Calculated properties

PBE0-D3(BJ)//ωB97X-D3(BJ) gives CrO2Cl2 + HI → CrO2ClI + HCl (gas-phase protonolysis) (remark: the same calculation in ωB97M-V missed its lab check on activation energies) a Δ‡H at 298 K (singlet PES, referenced to separated reactants) of 63.1 kJ mol⁻¹.
ωB97M-V//ωB97X-D3(BJ) gives the oxidative addition RhH(PF3)3(g) + HCl(g) → RhH2Cl(PF3)3(g) (remark: this method missed its lab check on activation energies) a Δ‡H at 298 K (singlet PES, referenced to separated reactants) of 19.3 kJ mol⁻¹.
PBE0-D3(BJ)//ωB97X-D3(BJ) predicts that the gas-phase protolysis Ta(CH3O)2(CH3)Cl2 + CH3OH → Ta(CH3O)3Cl2 + CH4 (remark: the same calculation in ωB97M-V missed its lab check on activation energies) has a Δ‡H at 298 K (singlet PES, referenced to separated reactants) of 0.8 kJ mol⁻¹.
PW6B95-D3(BJ)//ωB97X-D3(BJ) predicts that WCl5I + HI → WCl4I2 + HCl (gas-phase protonolysis) (remark: the same calculation in ωB97M-V missed its lab check on activation energies) has a Δ‡H at 298 K (singlet PES, referenced to separated reactants) of 107.4 kJ mol⁻¹.
PBE0-D3(BJ)//ωB97X-D3(BJ) gives the gas-phase reaction Nb((CH3)3CN)(N(CH3)2)3 + N2H4 → Nb((CH3)3CNH)(N(CH3)2)3(NH2NH) (remark: not checked against measurements) a Δ‡H at 298 K (singlet PES, referenced to separated reactants) of 63.2 kJ mol⁻¹.
PBE0-D3(BJ)//ωB97X-D3(BJ) gives the gas-phase abstraction Co(Me-amd)2 + OH → Co(CH3NC(CH2)NCH3)(Me-amd) + H2O (Me-amd: N,N'-dimethylacetamidinate) (remark: the same calculation in ωB97M-V missed its lab check on activation energies) an activation enthalpy at 298 K (from separated reactants, quintet path) of -54.9 kJ/mol.
ωB97M-V//ωB97X-D3(BJ) gives the gas-phase protolysis NbI5 + (CH3)2NNH2 → Nb(CH3N(CH3)NH)I4 + HI (remark: this method missed its lab check on activation energies; part of the path wasn't followed, so the barrier may be higher) a Δ‡H at 298 K (singlet PES, referenced to separated reactants) of -10.9 kJ mol⁻¹.
r2SCAN-D4//ωB97X-D3(BJ) predicts that the gas-phase protolysis MoCl5 + HBr → MoBrCl4 + HCl (remark: the same calculation in ωB97M-V missed its lab check on activation energies) has an activation enthalpy ΔH‡ at 298 K for the doublet pathway from isolated reactants of 2.6 kJ mol⁻¹.
ωB97M-V//ωB97X-D3(BJ) gives Al(CH3O)2(CH3) + CH3OH → Al(CH3O)3 + CH4 (gas-phase protonolysis) (remark: this method missed its lab check on activation energies) a Δ‡H at 298 K (singlet PES, referenced to separated reactants) of -9.2 kJ mol⁻¹.
PBE0-D3(BJ)//ωB97X-D3(BJ) predicts that MoO2I2 + H2O2 → MoO2(OOH)I + HI (gas-phase protonolysis) (remark: the same calculation in ωB97M-V missed its lab check on activation energies) has a Δ‡H at 298 K (singlet PES, referenced to separated reactants) of 39.7 kJ mol⁻¹.
r2SCAN-D4//ωB97X-D3(BJ) gives the ligand redistribution ZnCl2(g) + SiH2I2(g) → ZnClI(g) + SiH2ClI(g) (remark: not checked against measurements) a Δ‡H at 298 K (singlet PES, referenced to separated reactants) of 28.4 kJ mol⁻¹.
PBE0-D3(BJ)//ωB97X-D3(BJ) predicts that the gas-phase ligand exchange via proton transfer MoF5 + (CH3)2NNH2 → Mo(CH3N(CH3)NH)F4 + HF (remark: the same calculation in ωB97M-V missed its lab check on activation energies; the saddle lies below the separated products) has an activation enthalpy ΔH‡ at 298 K for the doublet pathway from isolated reactants of -72.0 kJ mol⁻¹.
r2SCAN-D4//ωB97X-D3(BJ) predicts that the gas-phase abstraction Rh(EtCp)(cod) + OH → Rh(cyclo[CH2CH2CHCHCH2CHCHCH])(EtCp) + H2O (cod: 1,5-cyclooctadiene) (remark: the same calculation in ωB97M-V missed its lab check on activation energies) has an activation enthalpy ΔH‡ at 298 K for the doublet pathway from isolated reactants of -25.7 kJ mol⁻¹.
PW6B95-D3(BJ)//ωB97X-D3(BJ) predicts that the gas-phase abstraction Ir(EtCp)(CO)2 + H → Ir(cyclo[C(CH2CH2)CHCHCHCH])(CO)2 + H2 (remark: the same calculation in ωB97M-V missed its lab check on activation energies) has an activation enthalpy ΔH‡ at 298 K for the doublet pathway from isolated reactants of 29.2 kJ mol⁻¹.
PBE0-D3(BJ)//ωB97X-D3(BJ) predicts that the gas-phase abstraction WH2Cp2 + CF3 → WHCp2 + CHF3 (remark: the same calculation in ωB97M-V missed its lab check on activation energies; strong spin-orbit coupling is left out) has an activation enthalpy ΔH‡ at 298 K for the doublet pathway from isolated reactants of -13.7 kJ mol⁻¹.
ωB97M-V//ωB97X-D3(BJ) predicts that the gas-phase protolysis Al(C2H5)2Cl + HCl → Al(C2H5)Cl2 + C2H6 (remark: this method missed its lab check on activation energies) has a Δ‡H at 298 K (singlet PES, referenced to separated reactants) of 1.8 kJ mol⁻¹.
PW6B95-D3(BJ)//ωB97X-D3(BJ) predicts that the gas-phase insertion Si(CH3)4 + SiF2 → CH3Si(CH3)2SiF2CH3 (remark: the same calculation in ωB97M-V missed its lab check on activation energies) has a Δ‡H at 298 K (singlet PES, referenced to separated reactants) of 123.3 kJ mol⁻¹.
r2SCAN-D4//ωB97X-D3(BJ) predicts that the gas-phase protolysis MoF6 + CH3C(O)OH → Mo(CH3C(O)O)F5 + HF (remark: the same calculation in ωB97M-V missed its lab check on activation energies; the saddle lies below the separated products) has a Δ‡H at 298 K (singlet PES, referenced to separated reactants) of 27.5 kJ mol⁻¹.
PW6B95-D3(BJ)//ωB97X-D3(BJ) gives the oxidative addition Mo(CH2CHCHCH2)2(g) + Si2H6(g) → Mo(CH2CHCHCH2)2(SiH3)2(g) (remark: the same calculation in ωB97M-V missed its lab check on activation energies) an enthalpy of activation at 298 K (triplet pathway, from separated reactants) of 7.5 kJ mol⁻¹.
ωB97M-V//ωB97X-D3(BJ) gives the gas-phase conversion of (C5H5)Ni(allyl) to (C5H5)NiH by GeH4 with release of GeH3CH2CHCH2 (remark: not checked against measurements) an enthalpy of activation at 298 K (triplet pathway, from separated reactants) of 123.0 kJ mol⁻¹.
ωB97M-V//ωB97X-D3(BJ) gives the gas-phase reaction between MoO2Cl2 and HCOOH yielding the addition product MoO(HCOO)(OH)Cl2 (remark: not checked against measurements) a Δ‡H at 298 K (singlet PES, referenced to separated reactants) of 10.8 kJ mol⁻¹.
ωB97M-V//ωB97X-D3(BJ) gives the gas-phase exchange reaction between Si(CH3)3N(CH3)2 and GeH4 to form SiH(CH3)3 + GeH3N(CH3)2 (remark: not checked against measurements) a Δ‡H at 298 K (singlet PES, referenced to separated reactants) of 164.9 kJ mol⁻¹.
CCSD(T)//ωB97X-D3(BJ) gives the ligand redistribution HfH2F2(g) + SiH4(g) → HfH3F(g) + SiH3F(g) (remark: not checked against measurements; the saddle lies below the separated products; its basis overbinds saddles with such heavy atoms, so the barrier is probably too low) a Δ‡H at 298 K (singlet PES, referenced to separated reactants) of 101.4 kJ mol⁻¹.
PW6B95-D3(BJ)//ωB97X-D3(BJ) predicts that the gas-phase ligand exchange SiH2I2 + SiH2I2 → SiHI3 + SiH3I (remark: not checked against measurements) has a Δ‡H at 298 K (singlet PES, referenced to separated reactants) of 147.7 kJ mol⁻¹.